Simulation summary

Ge2BiSb3Se8 [Pm]; rev-vdW-DF2; energy of mixing from GeBi2Se4 and GeSb2Se4 in the R3m structure 0.555 meV/atom
GeBiSbSe4 [Pm]; DFT-HSE06 (remark: doubtful: it includes the strain energy of another functional's geometry); energy of mixing from GeBi2Se4 and GeSb2Se4 in the R3m structure 0.667 meV/atom